With ωB97X-D3(BJ), we obtain for the gas-phase conversion of RhCl(CO)2 to Rh(SiHCl2)(CO)2 via silylation by SiH2Cl2 with release of HCl (remark: an atom bridges the metal and another atom in the product) a Rh-Si bond length in the first product (bond formed by the reaction) of 2.26 Å, a Mayer bond order (MBO) of the newly formed Rh–Si bond in the first product of 0.86 and a Hirshfeld charge q(Rh) in the first product of 0.06 e. With r2SCAN+rVV10, we obtain for ZrO2:V,N (P21/c monoclinic) with 6.25% cation-site V and 3.12% anion-site N (zero stress, one Zr30V2O62N2 special quasirandom structure (SQS)) an average Bader charge of V of 2.16 e, an average Bader charge of Zr of 2.68 e, an average Bader charge of O of -1.33 e and an average Bader charge of N of -1.12 e.